DFT results

PET-OMAD-S (machine-learned potential) gives Ag2AlBSe4 in I-4 (remark: doubtful: the cell and its end members may not have kept one structure) an energy of mixing from AgAlSe2 and AgBSe2 in the I-42d structure of 8.223 meV/atom.